We ran r²SCAN+rVV10 on a vacuum-separated HfO2 (001) slab containing 12 cation planes and constructed from the non-centrosymmetric orthorhombic structure (space group Pca2_1) (polar axis [001], adsorbed species: OH⁻ (positive face) and H⁺ (negative face), 1 each per 26 Å²) (remark: not checked against measurements) and found that its polar displacement in the middle of the film as a fraction of the bulk value, along the bulk displacement direction is 109 %, its size of the in-plane polar shift between the cation and anion sublattices in the middle of the film is 0.002 Å and its polar displacement Δz (cation minus anion) in the central layers of the slab, toward the positive surface is 0.313 Å.